We ran DFT (PBE) on Rb3GeTe3 (C2/m) and found that its atomic volume is 43.6 Å³/atom.